Crystal  Case  Method  As-Si distance at the transition state (a bond that the reaction forms) [Å]  H-Si distance at the transition state (a bond that the reaction forms) [Å]  As-H distance at the transition state (a bond that the reaction breaks) [Å]  Lower bound on the transition state's imaginary frequency [cm-1]
clean Si(001)-2x1  reaction AsH3(g) → AsH2* + H* (dissociative adsorption) at neighbouring atoms of two dimers in one row (bare Si and bare Si), surface cell area 2.36 nm²  r2SCAN+rVV10  2.38  1.98  1.71  707
clean Si(001)-2×1, with one C atom just under the site  reaction AsH3(g) → AsH2* + H* (dissociative adsorption) at the two atoms of one dimer (bare Si and bare Si), 2.36 nm² cell  r2SCAN+rVV10  2.42  2.24  1.61  857